Calculated properties

compound; symmetry; theory; average distance from the Nb site to its 7 nearest neighbors [Å]
monoclinic Nb2NiPt; P2_1/m; DFT (r2SCAN); 2.722
monoclinic Nb2Si4Ti3; P2_1/c; DFT (r2SCAN); 2.749